{"formula": "RuCoPtAl3", "sg": "P4mm, #99", "xc": "GGA-PBEsol", "magnetic moment [μ_B/atom]": 0.03}
{"formula": "Co3Pd", "sg": "Imm2, #44", "case": "FM ordering", "xc": "TPSS", "magnetic moment [μ_B/atom]": 1.38}
{"formula": "FeNiB2", "sg": "Amm2, #38", "case": "(001)-plane biaxial strain: -1.5%", "xc": "GGA-PBE", "magnetic moment [μ_B/atom]": 0.33}
{"formula": "Sr2MnP2O9", "sg": "P21/m", "xc": "PBE+U", "magnetic moment [μ_B/atom]": 0.21}
{"formula": "L12 MnPd3", "sg": "Pm-3m, #221", "xc": "DFT-LDA", "magnetic moment [μ_B/atom]": 1.12}
{"formula": "FeCo3", "sg": "Pmmm", "xc": "WC", "magnetic moment [μ_B/atom]": 1.81}
{"formula": "TiV2NbO8", "sg": "Pmmm, #47", "case": "-1.6% [100] uniaxial strain", "xc": "GGA-PBE", "magnetic moment [μ_B/atom]": 0.23}
{"formula": "MgCr2S4", "sg": "Fd-3m, #227", "case": "under 5 GPa pressure", "xc": "r2SCAN+rVV10", "magnetic moment [μ_B/atom]": 0.86}
{"formula": "Rb4K2Ni2O5", "sg": "P4_2/mnm, #136", "xc": "r2SCAN meta-GGA", "magnetic moment [μ_B/atom]": 0.00}
{"formula": "ilmenite-type MnGeO3", "sg": "R-3", "case": "-1.2% uniaxial strain along [0001]", "xc": "r2SCAN meta-GGA", "magnetic moment [μ_B/atom]": 0.00}
{"formula": "Ba2LaRuO6", "sg": "P-1, #2", "case": "+2% uniaxial deformation along [100], cell otherwise fixed", "xc": "HSE06@PBE", "magnetic moment [μ_B/atom]": 0.30}
{"formula": "Cs2RbMn2F9", "sg": "P6_3/mmc, #194", "xc": "r2SCAN meta-GGA", "magnetic moment [μ_B/atom]": 0.57}
{"formula": "Ru3CoNi8", "sg": "Pmmm, #47", "xc": "GGA-PBEsol", "remark": "doubtful", "magnetic moment [μ_B/atom]": 0.20}
{"formula": "wolframite NiWO4", "xc": "r2SCAN+rVV10", "remark": "not the ground state", "magnetic moment [μ_B/atom]": 0.33}
{"formula": "Cd3Pr", "sg": "R-3m, #166", "xc": "GGA-PBE", "magnetic moment [μ_B/atom]": 0.00}
{"formula": "MoCo2Al", "sg": "Fm-3m, #225", "case": "+1.5% [001] uniaxial strain", "xc": "GGA-PBE", "magnetic moment [μ_B/atom]": 0.67}
{"formula": "Co3Ni4Cu", "sg": "P4mm, #99", "case": "+2% uniaxial deformation along [100], cell otherwise fixed", "xc": "GGA-PBE", "magnetic moment [μ_B/atom]": 0.93}
{"formula": "Rh3O4", "sg": "Fd-3m", "xc": "revPBE", "magnetic moment [μ_B/atom]": 0.00}
{"formula": "CsK2V8O17", "sg": "Cm, #8", "xc": "r2SCAN meta-GGA", "magnetic moment [μ_B/atom]": 0.32}
{"formula": "Mn2ReCSn", "sg": "P4/mmm, #123", "xc": "GGA-PBE", "magnetic moment [μ_B/atom]": 0.52}
{"formula": "Fe2PtNi2", "sg": "Cm, #8", "xc": "GGA-PBEsol", "magnetic moment [μ_B/atom]": 1.38}
{"formula": "Heusler MnCo2Si", "measured": "saturation moment per atom 1.25 μB (L2_1 Heusler)", "xc": "GGA-PBE", "magnetic moment [μ_B/atom]": 1.25}
{"formula": "PtCo2Ni", "sg": "P4/mmm, #123", "xc": "GGA-PBEsol", "magnetic moment [μ_B/atom]": 1.21}
{"formula": "KCrSSe", "sg": "R3m, #160", "xc": "mBJ", "magnetic moment [μ_B/atom]": 0.75}